In3Pd2 (space group P-3m1, No. 164), (0001) in-plane biaxial strain of -1.6% / TM (remark: doubtful: the k-mesh, or the interpolation on it, may be too coarse) / ΔE vs. the undeformed cell: 6.546 meV atom⁻¹ / average in-plane stress (σxx + σyy)/2 (tensile > 0): -3.514 GPa
Co2MnLa (space group R-3m, No. 166) / optB86b-vdW / calculated VBM–CBM gap: 0.00 eV
PbPdBaSi2 (space group I4mm, No. 107) / DFT (PBEsol) / elastic tensor component C33: 114.3 GPa / elastic tensor component C44: 38.84 GPa / Poisson's ratio (Voigt–Reuss–Hill average): 0.293 / longitudinal wave speed cL in a polycrystal: 4.033 km/s / polycrystalline transverse sound velocity: 2.181 km/s / Debye temperature ΘD from the average sound velocity: 256.2 K
Bi2Ca2O7 (space group P-1, No. 2) / mTASK / calculated smallest direct gap: 2.235 eV
Sn2Ge5Si (space group P3m1, No. 156), +3% [0001] uniaxial strain / AM05 / average volume per atom: 26.1 A^3/atom
BeSnGe2P4 (space group I-4) / DFT (PBEsol) / average volume per atom: 20.4 A^3/atom
La2Co4Si3Ge (space group Amm2) / SevenNet-l3i5 (machine-learned potential) / bulk modulus B0: 118 GPa
CdAl (space group P-3m1, No. 164), superlattice period 4 + 4 / PET-MAD-S 1.6 (machine-learned potential) / average volume per atom: 19.3 A^3/atom
ZrNi2Ge2 (space group I4/mmm, No. 139) / DFT (PBEsol) / ΔHf: -0.63 eV per atom
In2MgCaI6 (space group Pm, No. 6) / HISS / calculated smallest direct gap: 3.654 eV
In3Zn3La3Eu2Ca (space group Imm2, No. 44) / DFT (PBEsol) / mean interatomic distance between europium and its 8 nearest neighbouring atoms: 3.305 angstrom
AuLa2Ge (space group Fm-3m, No. 225) / mBEEF / DOS within ~0.2 eV of EF: 1.224 states/eV per atom / average Fermi velocity: 2.537 10⁵ m/s
TeSe2 (space group C2/m), +1% uniaxial strain along [001] / r²SCAN+D3(BJ) / lowest optical phonon frequency at Γ (imaginary shown as negative): -81.03 cm^-1
Ru2Co3 (space group C2/m) / DFT (PBEsol) / average volume per atom: 11.8 A^3/atom
YLa2F3At6 (space group Cm, No. 8) / DFT (LDA) / directionally averaged hole effective mass (harmonic mean): 0.468 m₀
Au2InAg (space group Pmm2, No. 25) / DFT (PBEsol) / lowest optical phonon frequency at Γ (imaginary shown as negative): 55.63 cm^-1